formula; space group; system; theory; result
In2Sb2Al3As7; R3m; -; DFT-r2SCAN; average volume per atom 27.5 A^3/atom
CdHgZn2S4; I-42m; -; Stillinger-Weber (force field); average volume per atom 22.2 A^3/atom
Mn2GeSe4; I-42m; -1.6% uniaxial strain along [001]; DFT-PBEsol; computed lowest direct band-gap energy E_dir 1.213 eV
YMnIn; C2/m; -; DFT-PBEsol; elastic-constant Debye temperature T_D 284.1 K